DFT results

With revTPSS, we obtain for RuNi<sub>3</sub>Ge<sub>2</sub>Si<sub>2</sub> [Pm] a density of states N(E) averaged over approximately E<sub>F</sub> ± 0.2 eV of 0.236 states/eV per atom.
With LDA, we obtain for CuAlI3Br [Cm] (at 1 GPa) an atomic volume of 27 Å^3/atom.
With PBE, we obtain for La5AgPb3 [P63/mcm] an atomic volume of 33 Å^3/atom.
With PBEsol, we obtain for Sn<sub>7</sub>Si<sub>3</sub> [Imm2] ((001) plane strained biaxially by +1%) an a-axis length of 3.850 Å, a length of lattice vector b of 5.748 Å, a c lattice constant of 21.81 Å, a ρ<sub>calc</sub> of 6.300 g/cm^3, a mean nearest-neighbour distance of 2.766 Å and a shortest center-to-vertex distance in the Sn coordination polyhedron of 2.715 Å.
With PW91, we obtain for laitakarite (Bi<sub>4</sub>Se<sub>3</sub>) [R-3m] (remark: doubtful: it includes the strain energy of another functional's geometry) an E<sub>form</sub> of -0.3 eV atom⁻¹.
Calculations on an isolated sheet of BiSbSe<sub>3</sub> with LDA (remark: doubtful) yield an ionization energy of 5.7 eV.
Experimentally, Al2O3 (hR10, R-3c) has a band gap of 8.7 eV (ceramic, >99% purity). Calculations on Al<sub>2</sub>O<sub>3</sub> [R3m] with HSE06@PBE yield a theoretical band gap E<sub>g</sub> of 5.9 eV.
With SevenNet-0 (machine-learned potential), we obtain for CoAl<sub>2</sub> [P-3m1] an atomic volume of 14 Å^3/atom.
With PBEsol, we obtain for Mg<sub>3</sub>Zn<sub>2</sub>CdS<sub>3</sub>Se<sub>3</sub> [P31m] (+1.2% [0001] uniaxial strain) (remark: without LO-TO splitting) a highest phonon wavenumber at q = 0 (without LO–TO splitting) of 339 cm-1.
Calculations on TaCdSe<sub>2</sub> [P-6m2] with SevenNet-0 (machine-learned potential) yield a Voigt–Reuss–Hill shear modulus of 22.01 GPa, a modulus of elasticity (Hill average) of 58.20 GPa, a c<sub>11</sub> of 96.37 GPa, a c<sub>12</sub> of 47.81 GPa, a c<sub>13</sub> of 25.91 GPa and a c<sub>33</sub> of 100.1 GPa.
Calculations on WMo<sub>3</sub>Se<sub>2</sub>Te<sub>6</sub> [Pm] ((001) plane strained biaxially by -0.5%) with rev-vdW-DF2 yield an a-axis length of 5.985 Å, a length of lattice vector b of 3.460 Å, a c lattice constant of 13.92 Å, a ρ<sub>calc</sub> of 8.035 g/cm^3, a mean nearest-neighbour distance of 2.636 Å and a shortest center-to-vertex distance in the Se coordination polyhedron of 2.541 Å.
Calculations on Y<sub>3</sub>Sc<sub>2</sub>GaN<sub>6</sub> [P3m1] with PET-OMat-S (machine-learned potential) yield a lowest zone-center optical phonon frequency (negative if imaginary) of 55.19 cm-1.